First-principles data

compound & symmetry & case & functional & remark & result \\
\hline
a-In-Zn-O (cation ratio In:Zn = 1:2) & - & O atom (neighbours Zn at 1.96 Å (which has 4 O), Zn at 1.99 Å (4 O), In at 2.20 Å (5 O), In at 2.26 Å (6 O)), undefected host, quenched structure no. 2 & HSE06 ΔSCF on r2SCAN geometries & not checked against measurements; a learned potential made the glass & O 1s core-level binding energy shift relative to the O average in the defect-free film 0.18 eV \\
InGaZnO4 (amorphous, low density, 4.75 g/cm³) & - & O atom (neighbours Ga at 1.79 Å (which has 4 O), Ga at 1.80 Å (3 O); 2.81 Å from the defect) at an O vacancy holding one H (charge -1; as H on metal; the missing O was bonded to 2 In, 1 Ga and 1 Zn; nearest metals Ga at 1.7 Å, Zn at 2.6 Å, In at 2.6 Å, In at 3.0 Å and Zn at 3.4 Å) & LAK ΔSCF on r2SCAN geometries & not checked against measurements; a learned potential made the glass; it may ionize in a larger cell; metals trap two of the electrons, and in HSE06 such forms are almost never as stable as charge +1; includes a lasting rearrangement of the glass; without the cell's charged background, about 0.2 eV higher per unit of positive charge & O 1s core-level binding energy shift relative to the O average in the defect-free film -0.59 eV \\
low quartz (SiO2) & - & phosphorus–oxygen complex (P_Si–O_i), charge -1, atom: O with 1 P at 1.58 Å and 1 Si at 1.84 Å, part of the defect & PBEsol ΔSCF on r2SCAN geometries & such values missed their lab check & EB(O 1s) − EB(O 1s, perfect crystal) -2.18 eV \\
amorphous 1:3:2 indium-gallium-zinc oxide & - & O atom (neighbours Ga at 1.90 Å (which has 3 O), Ga at 1.91 Å (4 O), Zn at 2.17 Å (5 O), In at 2.19 Å (5 O); 2.96 Å from the defect) at an O vacancy (charge 0; the missing O was bonded to 1 In and 2 Ga; nearest metals Ga at 1.5 Å, Ga at 1.6 Å, In at 2.7 Å, Zn at 3.3 Å and In at 3.5 Å) & r2SCAN ΔSCF & not checked against measurements; a learned potential made the glass & O 1s core-level binding energy shift relative to the O average in the defect-free film 0.29 eV \\
Si(100)-(2×1) with one OH and one H coadsorbed on each dimer in a non-alternating arrangement along the row & - & O atom (in OH; bonded to H, and to Si of the surface; donating an H bond to O) of reacted H2O2 (split into 2 × OH (on Si)), surface coverage 0.85 nm⁻² & HSE06 ΔSCF on r2SCAN+rVV10 geometries & not checked against measurements; other products may be lower & chemical shift ΔEb of the O 1s photoelectron line, referred to O attached to H and a second O in gas-phase H2O2 -4.32 eV \\
monoclinic ZrO2 & P21/c & Pd on Zr's site, charge 0, atom: O with 3 Zr at 2.07 to 2.13 Å, 2.9 Å from the defect & r2SCAN ΔSCF & such values missed their lab check & oxygen 1s core-electron binding energy minus its value at the same site in the defect-free lattice -0.65 eV; O 1s core-level binding energy shift relative to the average over O sites in the perfect crystal -0.43 eV; O 1s BE shift due to initial-state effects, relative to the same lattice site in the pristine bulk -0.64 eV; core-hole screening component of the oxygen 1s XPS chemical shift vs. the same crystallographic site in the defect-free crystal -0.01 eV \\
bare Ta(110) & - & O atom (in OH; bonded to H, and to 3 Ta of the surface) of reacted acetic acid (split into C2H3O (on Ta) and OH (on Ta)), coverage 0.81 per nm² & PBEsol ΔSCF on r2SCAN+rVV10 geometries & not checked against measurements; other products may be lower & O 1s BE shift (adsorbate-free surface WF added, ref. O bound to H and C in AcOH gas) -2.43 eV \\
SiO2 on polar Al0.25Ga0.75N surfaces & - & O atom (bonded to 1 Si at 1.67 Å, 1 Al at 1.95 Å and 1 Ga at 2.20 Å; 0.8 Å into the amorphous SiO2 from the interface at the metal face (0001) of Al0.25Ga0.75N) in a stack & HSE06 ΔSCF & atoms' shifts narrowly missed their lab check; one small model of the interface & ΔEB(O 1s) referenced to the average line position inside the a-SiO2 layer -0.20 eV \\